First-principles data

crystal & symmetry & system & functional & remark & net magnetic moment [μB per atom] \\
\hline
V3CrSe8 & R-3m & sheet, 2 layers & vdW-DF-C09 & - & 0.39 \\
Al3Ge2MnY3 & P-62m & - & HISS & not the ground state & 0.40 \\